First-principles data

| Formula | Symmetry | System | Method | Remark | Result | experimental value |
|---|---|---|---|---|---|---|
| trigonal HfZr2CN2 | P3m1 | - | revPBE | - | electronic density of states near the Fermi level (within about 0.4 eV) 0.286 states/eV per atom | - |
| orthorhombic ReMoNb2S8 | Pmm2 | +1.6% [100] uniaxial strain | GFN1-xTB (tight binding) | - | electronic density of states near the Fermi level (within about 0.4 eV) 0.368 states/eV per atom; strain energy per atom 1.660 meV/atom; uniaxial stress (+ tensile, − compressive) 1.886 GPa | - |
| ScVNb2O8 | C222 | - | r²SCAN | - | electronic density of states near the Fermi level (within about 0.4 eV) 0.218 states/eV per atom; spin polarisation near the Fermi level 85.11 %; largest single-site spin moment (m_max) 1.715 μ_B | - |
| orthorhombic MnTe | Cmcm | - | PBEsol | - | electronic density of states near the Fermi level (within about 0.4 eV) 0.642 states/eV per atom; largest single-site spin moment (m_max) 3.652 μ_B | MnTe (NiAs type, P63/mmc): ordered moment 5 μB (for Mn) |
| orthorhombic Ti2WNbO8 | Immm | - | r²SCAN | - | electronic density of states near the Fermi level (within about 0.4 eV) 0.506 states/eV per atom | - |
| TaVSe5 | Cmcm | at 6 GPa | rev-vdW-DF2 | - | electronic density of states near the Fermi level (within about 0.4 eV) 0.695 states/eV per atom | - |
| trigonal ReW3S6Se2 | P3m1 | - | PBE+D3(BJ) | - | electronic density of states near the Fermi level (within about 0.4 eV) 0.241 states/eV per atom; spin polarisation near the Fermi level 17.65 %; largest single-site spin moment (m_max) 0.373 μ_B | - |
| monoclinic FeTiTe4 | P2/m | (100) biaxial strain, ε = -3% | rVV10 | - | electronic density of states near the Fermi level (within about 0.4 eV) 0.750 states/eV per atom; largest single-site spin moment (m_max) 1.471 μ_B; strain energy per atom 10.52 meV/atom; mean biaxial stress (tension positive) -1.809 GPa | - |
| monoclinic Cu5In3O4 | Cm | - | r²SCAN | doubtful | electronic density of states near the Fermi level (within about 0.4 eV) 0.185 states/eV per atom | - |
| tetragonal CrO2 | P42nm | - | LAK | not the ground state | electronic density of states near the Fermi level (within about 0.4 eV) 0.477 states/eV per atom; largest single-site spin moment (m_max) 2.158 μ_B | - |
| tetragonal Fe2Li2PAs | P4mm | NM calculation | LAK | - | electronic density of states near the Fermi level (within about 0.4 eV) 0.476 states/eV per atom | - |
| triclinic WNb2TaO8 | P-1 | -2% [010] uniaxial strain | r²SCAN | - | electronic density of states near the Fermi level (within about 0.4 eV) 0.398 states/eV per atom; strain energy per atom 4.723 meV/atom; uniaxial stress (+ tensile, − compressive) -6.997 GPa | - |
| Mo12Pt2AgAl | P2/m | - | LDA | - | electronic density of states near the Fermi level (within about 0.4 eV) 0.842 states/eV per atom | - |
| orthorhombic NbHf2TiSe8 | Cmm2 | - | optB88-vdW | - | electronic density of states near the Fermi level (within about 0.4 eV) 0.508 states/eV per atom | - |
| cubic Ga3In5Pt4 | P-43m | - | PBEsol | doubtful | electronic density of states near the Fermi level (within about 0.4 eV) 0.355 states/eV per atom | - |
| orthorhombic MoLaSb3 | Pbcm | - | PBE | - | electronic density of states near the Fermi level (within about 0.4 eV) 0.608 states/eV per atom | - |